DFT results

At the r²SCAN+rVV10 level, OsGa15Si8Te8 in C2 (remark: the magnetic order is undecided) shows a magnetic moment per atom of 0.03 μB per atom. According to r²SCAN+rVV10, with faces that a learned potential relaxed and DFT didn't, Cs2Hg3Se4 in Ibam has an energy of formation of a 5 nm nanocrystal based on surface slabs optimised with an ML potential instead of DFT of -0.676 eV atom⁻¹. At the r²SCAN+rVV10 level, In36RuTe17Se18 in Cm shows a magnetic moment per atom of 0.00 μB per atom. At the r²SCAN+rVV10 level, the (105) surface of CsAu2Bi2 in I4/mmm (remark: perhaps lowered by a distortion) shows a surface formation energy of 0.40 J/m^2. According to r²SCAN+rVV10, olivine-type LiCdAsO4 has a theoretical VBM–CBM gap of 3.08 eV. At the RPA, on RPBE's structures level, the Hf2CN(10-14) surface in R-3m (sites: 1) shows an adsorption energy ΔE_ads of H at the random-phase approximation (RPA) level of 0.19 eV. At the r²SCAN+rVV10 level, NbTeSe in R3m shows an average volume per atom of 24.9 Å3/atom. According to r²SCAN+rVV10, Ni2In9 in P6/mmm has a theoretical density of 7.00 g/cm^3, an energy above the convex hull of competing phases of 49 meV atom⁻¹, a cohesive energy of the solid of 3.12 eV atom⁻¹ and a density of states at the Fermi energy of 0.24 per eV per atom.